crystal & space group & case & method & remark & result \\
\hline
TiMoVO$_6$(100) surface & P4$_2$nm & film thickness 7.0 Å & MACE-MPA-0 (machine-learned potential) & - & E$_{surf}$ 0.8 J m-2 \\
PtCu$_5$ & C2/m & - & PET-OMAD-S (machine-learned potential) & - & atomic volume 12 A^3/atom \\
hexagonal Ga$_2$S$_3$ & - & C replacing S (C$_\text{S}$) (site 3 of 3), 1 out of 18 & LDA & doubtful: it includes the strain energy of another functional's geometry & ΔE$_{sub}$ 5.6 eV \\
Mo3MnGa2C2 & P3m1 & neutral Mo vacancy (site 1 of 3), 32-atom cell & PBEsol & - & electronic DOS in a window of about ±0.4 eV centered on the Fermi energy 0.500 states/eV per atom; near-E$_F$ spin polarization -10.05 %; net spin magnetisation per cell 8.129 μ_B; maximum atom-resolved spin moment 1.925 μ_B \\
SrMg4Ge3 & P4/mmm & - & revTPSS & - & electronic DOS in a window of about ±0.4 eV centered on the Fermi energy 0.195 states/eV per atom \\
Fe4Ge & I4/m & (110) surface, 8.7 Å film & PBEsol & - & E$_{surf}$ 3.1 J m-2 \\
Pb$_6$S$_2$SeTe$_3$(010) surface & C2/m & film thickness 6.6 Å & HSE06 & - & EA 4.3 eV \\
SrIn2P2 & R-3m & (11-20) surface, 4.1 Å film & WC & - & EA 2.4 eV \\